Computed values

At the optB86b-vdW on r²SCAN geometries level, Ge_N in N2TaTi (space group I41/amd) (atomically ordered alloy) (remark: not checked against measurements) shows a solution energy (against bulk Ge and N2) of 6.59 eV. According to RPBE on r²SCAN geometries, substitutional vanadium on the Ta site in tantalum disilicide (space group P6222) (chemical potentials bounded by the elemental phases or spontaneous vacancy formation, competing compounds not considered) (remark: not checked against measurements) has a solution energy (Ta-rich, V from bulk V) of 0.17 eV and a solution energy (Si-rich, V from bulk V) of -1.16 eV. According to r²SCAN+rVV10 on r²SCAN geometries, an Ni atom inserted into amorphous Ga2O3 (defect charge +3, E_F at mid-gap, mean over cells (lowest-energy site in each)) (remark: not checked against measurements; a learned potential made the glass) has a solution energy (against bulk Ni) of -0.07 eV and a solution energy (against a free Ni atom) of -4.91 eV. At the PBEsol on r²SCAN geometries level, an extra Mg atom in amorphous Ga2O3 (charge +2, Fermi level at mid-gap, mean over cells' lowest sites) (remark: not checked against measurements; a learned potential made the glass) shows a solution energy (against bulk Mg) of -4.84 eV and a solution energy (against a free Mg atom) of -6.55 eV.